ordered W₀.₂₅Mo₀.₇₅Se₂ [Pmm2] / rev-vdW-DF2 / volume: 21 Å³/atom
zinc-blende SiGe [F-43m] / SevenNet-l3i5 (machine-learned potential) / shear modulus (Hill average): 39.86 GPa / Young's modulus (Hill average): 102.4 GPa / energy relative to the P3m1 structure: 11.32 meV/atom